Computed values

With DFT-HSE06, we obtain for the Ti-O pair (Ti(Hf)–O(i)) in m-hafnium oxide (charge +1, spin 1/2, about C1 symmetry, nucleus: O with 2 Hf at 2.05 to 2.07 Å and 1 Ti at 2.08 Å, 3.19 Å from the atom with the most spin) a ¹⁷O A_iso of -3.83 MHz, an A_dip(¹⁷O) (A∥ = A_iso + 2A_dip) of -2.52 MHz, an atomic spin population (Voronoi partitioning) of 0.014 electrons, a s-projected spin magnetization within the atom's PAW sphere of 0.001 electrons and a p-orbital spin population in the atom's PAW sphere of 0.012 electrons.
Calculations on the Zr-H pair (Zr(Al)–H(i)) in corundum (alumina) (charge -1, spin 1/2, about C1 symmetry, nucleus: O with 3 Al at 1.82 to 1.92 Å and 1 Zr at 2.07 Å, 2.07 Å from the atom with the most spin) with DD-PBE0 on HSE06 geometries yield a ¹⁷O A_iso of 0.36 MHz, an A_dip(¹⁷O) (A∥ = A_iso + 2A_dip) of -4.66 MHz, a ¹⁷O quadrupolar coupling constant C_Q of 2.73 MHz and an atomic spin population (Voronoi partitioning) of 0.044 electrons.
With r2SCAN on HSE06 geometries, we obtain for the Al-W pair (AlHf–WHf) in HZO [Pc] (polar orthorhombic phase, Hf and Zr in alternate (001) planes, charge 0, spin 1/2, about C1 symmetry, nucleus: O with 1 W at 1.94 Å, 1 Zr at 2.21 Å and 1 Hf at 2.24 Å, 1.94 Å from the atom with the most spin) (remark: in a test radical the isotropic part was over 25% off the all-electron value) a ¹⁷O A_iso of -5.25 MHz and an A_dip(¹⁷O) (A∥ = A_iso + 2A_dip) of -8.88 MHz.
Calculations on the C-Ge pair (CO–GeZr) in m-zirconia (charge +1, spin 1/2, on the O site with 4 Zr at a mean 2.21 Å, about C1 symmetry, nucleus: O with 1 C at 1.41 Å and 3 Zr at 2.15 to 2.43 Å, 1.41 Å from the atom with the most spin) with DD-PBE0 on HSE06 geometries (remark: this charge is never the stable one) yield a ¹⁷O A_iso of -13.6 MHz, an A_dip(¹⁷O) (A∥ = A_iso + 2A_dip) of -21.9 MHz, a ¹⁷O quadrupolar coupling constant C_Q of -7.24 MHz and an atomic spin population (Voronoi partitioning) of 0.124 electrons.